First-principles data

According to DFT (r2SCAN), Li2HgGeSe4 (Pc) has a Bader charge of Se of -0.82 e.
According to DFT (r2SCAN), Li2Ge2Se5 (C2) has a Bader charge of Se of -0.77 e.
At the DFT (r2SCAN) level, the lithium tungsten selenide Li2WSe4 (I-42m) shows a Bader charge of Se of -0.83 e.
According to DFT (r2SCAN), Li2B2Se5 (C2/c) has a Bader charge of Se of -0.70 e.